Crystal	Symmetry	Case	Theory	Result
TaTiN$_2$	Pmmn, #59	-	r2SCAN	formation energy per atom -1.6 eV atom⁻¹
InNaCs$_2$I$_4$	P2/m, #10	+3% biaxial strain in the (001) plane	mBJ	calculated smallest direct gap 3.623 eV
ScPt2Ga4	R-3m	-	PBEsol	min. optical phonon freq. at Γ (imag. as negative) 70.96 cm^-1; basal-plane ρ$_e$-ph at 300 K 14.92 μΩ-cm; phonon-limited resistivity along the c axis at 300 K 22.75 μΩ-cm; e-ph coupling constant 0.263; electronic mean free path ℓ at 300 K 12.58 nm
Sn$_2$InPtBa	Imm2, #44	-	HSE06	Θ$_D$ (elastic) 196.7 K
LiNa$_2$Sb	P6$_3$/mmc, #194	-	PET-MAD-S 1.6+D3(BJ) (machine-learned potential)	V/N 25 Å^3/atom
beryllium telluride	F-43m, #216	-1.5% uniaxial strain along [110]	PET-OMat-S (machine-learned potential)	min. optical phonon freq. at Γ (imag. as negative) 459.9 cm^-1; average lattice thermal conductivity at 300 K 80.99 W/m-K; directionally averaged lattice thermal conductivity at 300 K without isotope scattering 161.2 W/m-K
Zr$_3$HfSeTe$_7$	Pm, #6	-	rVV10	V/N 31 Å^3/atom
Ga$_2$Sc$_2$YN$_5$	R-3m, #166	-	PBEsol	Θ$_D$ (elastic) 581.6 K
tetragonal BaSrCa₂P₂O	#107	+1% axial strain in the [001] direction	MACE-MPA-0 (machine-learned potential)	V/N 25 Å^3/atom
In$_2$Al$_5$As$_4$Bi$_3$	R3m, #160	+1.6% uniaxial strain along [1-100], other dimensions held	MACE-MPA-0 (machine-learned potential)	elastic strain energy 1.535 meV per atom; uniaxial stress σ (positive in tension) 1.063 GPa
HfZrS$_3$Te	P3m1, #156	-1% biaxial strain in the (0001) plane	HSE06	electronic density of states near the Fermi level (within about 0.2 eV) 0.189 states/eV per atom
Cu$_2$V$_2$TiTa$_3$	Pmm2, #25	-	r2SCAN	net spin moment 0.2 Bohr magnetons per atom